Ti$_6$RhNi (Pm$\bar{3}$) by r2SCAN+rVV10 -> N(E) within ~0.2 eV of E$_F$ 1.199 states/eV per atom
LiCdAlTe$_3$ (Cm) by HSE06 (remark: doubtful) -> hole eff. mass (directional harmonic avg.) 0.434 m_e
Pd$_2$CuSn$_4$ (R$\bar{3}$m), -0.8% (10$\bar{1}$0) biaxial strain by PBEsol -> N(E) within ~0.2 eV of E$_F$ 0.363 states/eV per atom, strain energy 0.977 meV atom⁻¹, mean in-plane stress (negative in compression) -0.975 GPa
CoNi$_2$Al (R$\bar{3}$m) by PET-OMat-S (machine-learned potential) -> isotropic shear modulus μ (Hill approximation) 73.89 GPa, VRH-averaged elastic modulus E 193.3 GPa, C11 273.1 GPa, C12 119.3 GPa, C13 94.08 GPa, C33 357.9 GPa
HfSeTe (P6$_3$mc) by rVV10 -> lowest optical phonon frequency at Γ (imaginary shown as negative) 14.55 1/cm
Sc$_2$HfP$_2$ (Immm) by PBEsol (remark: without LO-TO splitting) -> highest-frequency Γ mode without LO–TO splitting 392 1/cm
Ag$_2$CdSiTe$_4$ (I$\bar{4}$2m) by HSE06 -> calculated minimum direct energy gap 1.099 eV, hole eff. mass (directional harmonic avg.) 0.241 m_e
LaEuPo2 (P4/mmm) by HSE06 -> N(E) within ~0.4 eV of E$_F$ 0.349 states/eV per atom, spin polarization around the Fermi energy 3.66 %, largest atomic spin magnetic moment 6.994 μB